According to non-spin-polarized r²SCAN+rVV10//rev-vdW-DF2 in VASP, the elementary step CH$_{3}$CH$_{2}$CH$_{2}$CH$_{2}$* + * → CH$_{3}$CH$_{2}$CHCH$_{2}$* + H* on Rh(100) (remark: the same calculation in rev-vdW-DF2 missed its lab check; these minima needn't be the lowest) has a forward energy barrier measured from the nearest reactant-side minimum along the reaction path of -0.006 eV and a transition-state energy relative to the local minimum just after it on the reaction path of 0.667 eV.
According to harmonic transition-state theory on optB88-vdW//rev-vdW-DF2, hydrogen transfer to the surface (Si$_{3}$H$_{8}$* → SiH$_{3}$SiHSiH$_{3}$* + H*) on Si-terminated C54-TiSi$_{2}$(111) with an initial I adatom density of 5.9 nm⁻² (1.36 nm² cell) (remark: the same calculation in rev-vdW-DF2 missed its lab check on clean surfaces' barriers; the surface itself rearranges; the layer rearranges into a higher form than its reference, and a lower one may exist; the layer has a lower arrangement that the search missed) has a log10 of the reverse rate coefficient in s⁻¹ per surface site at 300 °C, for unit coverages of the reacting species of 5.1.
At the ωB97M-V/SMD//B3LYP-D4 level, HF-mediated W–O bond scission in the WO$_{3}$ model cluster WO$_{2}$(OH)-OWO$_{2}$OH in water (2 further explicit waters, etchant at 1 mol/L, a path on which the metal first binds the new group) (remark: this method missed its lab check; no saddle was found, so a constrained structure stands in for it; includes the metal's uptake of water; the metal may hold too few waters; forms with a further bridge, which can be much lower, were left out) shows a free energy of the third transition state (W-O bond breaking) with respect to the isolated reactants at 25 °C of 2.4 kJ mol⁻¹.
According to optB88-vdW//rev-vdW-DF2, adsorbed Al(CH$_{3}$)$_{2}$Cl splitting into adsorbed Al(CH$_{3}$)Cl and CH$_{3}$ on θ-CuAl$_{2}$(101) (Al/Cu-terminated) (remark: this method puts whole depositions too far uphill) has a reaction energy with each species adsorbed separately of 0.07 eV.
At the optB88-vdW//rev-vdW-DF2 level, the reaction SiH$_{3}$Cl* → SiH$_{2}$Cl* + H* on Si-terminated IrSi(011) (axes b < a < c) precovered with 5.1 F per nm² (1.57 nm² cell) (remark: the same calculation in rev-vdW-DF2 missed its lab check on clean surfaces' barriers; it may split as it lands) shows an activation energy from the adsorbed reactant of 0.13 eV.
At the rev-vdW-DF2//r²SCAN+rVV10 level, the reaction Y* + 3 F* + 3 HCOOH(g) → Y vacancy + Y(HCOO)3(g) + 3 HF(g) at a top Y atom (originally bonded to 8 F) on (010) YF$_{3}$ (1.66 nm² cell) (remark: r2SCAN+rVV10 missed its lab check on which materials etch) shows an overall reaction energy per atom removed of 5.17 eV.
At the PBE0-D3(BJ) on r²SCAN+rVV10 geometries level, the reaction Si-OH + HBr → Si-Br + H2O of one molecule with one Si-OH bond in non-crystalline SiO$_{2}$ with 1 mol of OH per 6 mol of Si (simulation cell Si$_{36}$O$_{75}$H$_{6}$) (at one 1.62 Å bond picked for a low transition state, with the attacked Si bonded to 4 O, and the leaving O to 1 H and 1 Si at an angle of 124° to the bond) (remark: the same calculation in r2SCAN+rVV10 missed its lab check on reaction energies; the glass is a bond-switching model) shows a reaction energy E$_{rxn}$ (w.r.t. the isolated molecule and bare glass, by-product outgassed, negative if downhill) of 0.05 eV.
According to RPBE ΔSCF on r²SCAN+rVV10 geometries, a surface Pt atom (bonded to H and 9 Pt; level with the adsorbate-free surface's top heavy atom; one of 6 alike) beside reacted GeH4 (split into GeH (on Pt) and 3 × H (on Pt)) on bare Pt(111) (coverage 0.94 per nm²) (remark: its lab check passed, but had no case like this; other products may be lower) has a Pt 4f7/2 BE (vs. E$_{F}$, one-point calibration to experiment) of 70.89 eV and an E$_{B}$(Pt 4f7/2) − E$_{B}$(substrate Pt 4f7/2) of -0.17 eV.
According to collision-limit rate theory on ωB97M-V//ωB97X-D3(BJ), ScHCl$_{2}$ + BH$_{3}$ → ScH$_{2}$Cl + BH$_{2}$Cl (gas-phase ligand exchange) (remark: not checked against measurements; no saddle was found, and the real rate may be far lower; the pair may be trapped as a complex) has a base-10 logarithm of an upper bound on the probability of reaction per collision (100 °C, high-pressure limit) of -16.9, a base-10 logarithm of an upper bound on the probability of reaction per collision (200 °C, high-pressure limit) of -13.2, a base-10 logarithm of an upper bound on the probability of reaction per collision (300 °C, high-pressure limit) of -10.8 and a base-10 logarithm of an upper bound on the probability of reaction per collision (400 °C, high-pressure limit) of -9.1.
According to r²SCAN, a Si dangling bond (backed by two O and one Si) with P in place of the Si near the interface of SiO2 on Si(111) (1.4 Å into the amorphous SiO2 from interface 1) (remark: one site in one model; one charge is only metastable; the same calculation in HSE06 missed its lab check) has a thermodynamic transition level ε(0/-1) relative to the Si valence band maximum of 2.05 eV.
According to HISS, Ge_2Si≡Ge• near SiO$_{2}$ on relaxed Si$_{0.25}$Ge$_{0.75}$(001) (0.5 Å into the Si0.25Ge0.75 from interface 2, total charge 0, reaction: Ge-H → bare Ge + H on a nearby anion) (remark: one path at one site in one model; the same calculation in HSE06 missed its lab check) has an E$_{a}$ (forward) of 3.05 eV, a backward barrier of 1.15 eV and a ΔE$_{rxn}$ of 1.90 eV.
At the r²SCAN ΔSCF level, the metal atom (of those within 4 Å) whose 1s level changes most at an O vacancy (charge +2) in amorphous InGaZnO4 (cooled at 3 K/ps) (remark: not checked against measurements; a learned potential made the glass; without the cell's charged background, about 0.2 eV higher per unit of positive charge; some sites include a lasting rearrangement of the glass) shows a Zn 2p BE shift vs. the defect-free film's Zn mean (average of 12 Zn sites) of 0.69 eV, a lowest Zn 2p binding energy shift among 12 Zn sites with respect to the Zn average in the defect-free film of 0.22 eV, a highest Zn 2p core-level shift among 12 Zn sites, relative to the mean Zn 2p binding energy of the defect-free film of 1.18 eV and an avg. ΔBE(Zn 2p) (8 sites bonded to 4 O, vs. mean Zn BE of the defect-free film) of 0.53 eV.
According to r²SCAN, an O atom (bonded to 4 In; 2.80 Å from the defect) at an O vacancy (charge 0; the missing O was bonded to 3 In; nearest metals In at 1.7 Å, In at 2.1 Å, In at 3.4 Å, In at 3.6 Å and In at 3.8 Å) in non-crystalline In-Zn oxide of metal composition In:Zn = 2:1 (remark: such values missed their lab check; a learned potential made the glass; it may ionize in a larger cell) has a ¹⁷O quadrupole coupling C_Q (eQV_zz/h) of 1.12 MHz and a η$_{Q}$ of 0.85.
At the optB88-vdW//rev-vdW-DF2 level, the reaction CH2NH2* → CH2NH* + H* on Al-terminated D023-ZrAl3(110) (remark: the same calculation in rev-vdW-DF2 missed its lab check) shows an activation energy from the adsorbed reactant of 1.42 eV.
At the r²SCAN+rVV10 level, the band of the torsion of OH bonded to Si (one mode per cell) at the reacting site before the step Hf-O-H* + SiCl4 → Hf-O-SiCl3* + HCl (earlier: HfCl4 binds at O-H and loses Cl as HCl, then H2O replaces the grafted group's Cl with OH, releasing HCl (three times)) on α-cristobalite SiO2(101) with 4.9 single silanols per nm² (1.6 nm² cell) (remark: such values missed their lab check in r2SCAN+rVV10) shows a band position (harmonic approximation) of 813 cm^-1.
According to rev-vdW-DF2, the reaction Si2H6* → 2 SiH3* on Si-terminated PtSi(011) (axes b < a < c) precovered with 5.1 F per nm² (1.58 nm² cell) (remark: not checked against measurements; it may split as it lands) has a reaction energy with each species adsorbed separately of -0.48 eV.